DFT (LDA) gives SrO4 [P2/m] (remark: without LO-TO splitting) a highest Γ-point phonon frequency of 1358 cm⁻¹. r2SCAN+rVV10 predicts that La2Zr2O5Te2 [I4/mmm] (at 9 GPa) has a mean atomic volume of 18.7 Å³ per atom.